DFT results

* tetragonal CrMnPt14 in P4/mmm, tetragonal: DFT-r2SCAN field gradient Vzz (Cr) 0.71 ×10²¹ V/m², quadrupole coupling size (Cr) 2.58 MHz, highest NQR line (Cr) 1.29 MHz